Computed values

According to LDA, monoclinic Zn2Pb3Mg3S8 (space group C2/m) has a hole effective mass (harmonic mean over directions) of 0.359 m_0.
According to PBEsol, monoclinic Rb3Ge3Br2ClI6 (space group Cm) (under biaxial strain of +1.5% in the (001) plane) has a hole effective mass (harmonic mean over directions) of 0.067 m_0, a strain energy E_s of 1.054 meV per atom and a mean in-plane stress σ_∥ (positive = tensile) of 0.316 GPa.
At the PBEsol level, rhombohedral Al3GaZn2O8 (space group R-3m) (remark: doubtful) shows a hole effective mass (harmonic mean over directions) of 0.818 m_0.
According to GFN1-xTB (tight binding), trigonal MoW3S6Se2 (space group P3m1) (under uniaxial strain of +1.5% in the [11-20] direction) has a hole effective mass (harmonic mean over directions) of 0.699 m_0, a strain energy E_s of 2.100 meV per atom and a uniaxial stress (tension positive) of 2.514 GPa.
At the PBE level, Hf2ZrGeO8 (space group P2) (remark: doubtful) shows a hole effective mass (harmonic mean over directions) of 4.673 m_0.
According to r2SCAN+rVV10, GeSn3S3Se5 (space group P3m1) has a hole effective mass (harmonic mean over directions) of 0.719 m_0.
According to PBE, PX-phase lead(II) titanate has a hole effective mass (harmonic mean over directions) of 1.214 m_0.
According to PBE+U, orthorhombic Ti2PbSrO6 (space group Imm2) (under uniaxial strain of +3% in the [001] direction) has a hole effective mass (harmonic mean over directions) of 1.158 m_0.
According to r2SCAN+rVV10, a 2D sheet of Sn2GeMgO4 has a hole effective mass (harmonic mean over directions) of 4.567 m_0.
At the r2SCAN level, Al4AsP3 (space group P-43m) shows a hole effective mass (harmonic mean over directions) of 0.336 m_0, a modulus of rigidity (Hill average) of 50.33 GPa, a Young's modulus (Voigt–Reuss–Hill average) of 126.7 GPa, a c11 of 132.9 GPa and a c12 of 64.53 GPa.
At the PBEsol level, orthorhombic Sn2SiGeO8 (space group Pmmm) (+1% biaxial strain in (001), no Poisson relaxation) shows a hole effective mass (harmonic mean over directions) of 1.684 m_0, a strain energy E_s of 3.775 meV per atom and a mean in-plane stress σ_∥ (positive = tensile) of 5.946 GPa.
According to PBE, otavite (CdCO3) (space group R-3c) (-0.75% biaxial strain in the (10-10) plane) (remark: doubtful) has a hole effective mass (harmonic mean over directions) of 1.754 m_0.
At the mBJ level, orthorhombic Zn2MgTe3 (space group Imm2) (under biaxial strain of +2% in the (001) plane) shows a hole effective mass (harmonic mean over directions) of 0.387 m_0.
According to r2SCAN, tetragonal strontium aluminum niobate (Sr2AlNbO6) (space group P4/mmm) (under biaxial strain of -2% in the (100) plane) (remark: doubtful) has a hole effective mass (harmonic mean over directions) of 1.266 m_0.
At the rVV10 level, monoclinic AlB3N4 (space group C2/m) (under biaxial strain of -1% in the (001) plane) (remark: doubtful: the cell may not be fully relaxed) shows a hole effective mass (harmonic mean over directions) of 1.582 m_0 and a strain energy E_s of 3.371 meV per atom.
At the PBE level, rhombohedral InFeBi2O6 (space group R3) (remark: doubtful) shows a hole effective mass (harmonic mean over directions) of 1.997 m_0.